DFT results

Ni2RhGe (space group P4/mmm); r2SCAN; absorption cross section per unit volume of a small sphere in water from 400 to 700 nm: 12 μm²/μm³; absorption cross section per unit volume of a small sphere in water from 700 to 1350 nm: 3.1 μm²/μm³
Na2TlCrBr6 (space group R3); r²SCAN+U+rVV10; net magnetization: 0.3 μ_B/atom
Ag1 Ni1 Te1 (space group #129); r2SCAN; absorption cross section per unit volume of a small sphere in water from 400 to 700 nm: 12 μm²/μm³; absorption cross section per unit volume of a small sphere in water from 700 to 1350 nm: 12 μm²/μm³
Al2 Au4 Mg3 (space group #12); r2SCAN; free-carrier plasma frequency: 6.69 eV; Fermi velocity vF (rms): 10.7 ×10⁵ m/s; resistivity–mean free path product (ρλ): 12.2 ×10⁻¹⁶ Ω m²; lowest free-carrier plasma energy: 6.15 eV; largest principal plasma frequency: 7.05 eV; best-axis ρλ: 10.8 ×10⁻¹⁶ Ω m²
InF3 (indium fluoride) (space group #62); r2SCAN; energy above the convex hull: 20 meV/atom; E_coh: 4.04 eV atom⁻¹; mass per unit volume: 6.24 g/cm³; vs expt.: InF3 (R-3c): cohesive energy = 4.31 eV per atom (heats of formation); InF3 (hexagonal, R-3c): density = 4.39 g/cm³ (298 K)
Al1 Ga6 Y2 (space group #164); r2SCAN; reflectivity at 450 nm: 63 %; reflectivity at 550 nm: 65 %; reflectivity at 633 nm: 63 %; reflectivity at 650 nm: 63 %
Ga2 Mn1 O8 Te1 (space group #65); r²SCAN+U; electron effective mass m*: 5.30 m_e
Ba1 Mg1 Se4 Sr2 (space group #63); r²SCAN+rVV10; V/N: 30 Å³/atom
Ag2 Al1 S3 (space group #44); r2SCAN; compression modulus: 64 GPa
Ir3 Ti4 V1 (space group #139); r2SCAN; nearest-neighbour Ti–Ir distance: 2.65 Å; nearest-neighbour Ti–V distance: 2.65 Å
Ag1 C2 Cs2 O6 (space group #12); r²SCAN shifted to the HSE06 gap; threshold energy for direct absorption of 10 per micrometer: 1.82 eV; maximum theoretical PV efficiency for a 0.5-micrometer-thick absorber (direct absorption only): 25.4 %
Ti6FeZn (space group I4/mmm); r2SCAN; net magnetization: 0.1 μ_B/atom
Eu4 F10 K1 (space group #87); r2SCAN; potassium electric field gradient (Vzz): 0.03 ×10²¹ V/m²; europium electric field gradient (Vzz): 3.74 ×10²¹ V/m²; Eu-site field-gradient asymmetry parameter: 0.76; absolute value of eQV_zz/h at the europium nucleus: 81.6 MHz; highest NQR transition frequency for Eu: 22.5 MHz
Ba2InGe (space group P21/m); r2SCAN; K/G: 1.60; vl: 3.17 km s⁻¹; transverse elastic wave velocity vt: 1.85 km s⁻¹; mean acoustic wave velocity: 2.05 km s⁻¹; Debye temp.: 183 K; minimum lattice thermal conductivity κ_min: 0.34 W/mK
Au6 Sn1 Zn5 (space group #10); r2SCAN; width of the photon-energy range with hyperbolic dispersion: 0.00 eV; average interband ε₂ between 800 and 2500 nm: 57
Am1 O3 Zr1 (space group #62); r2SCAN; electron effective mass m*: 0.86 m_e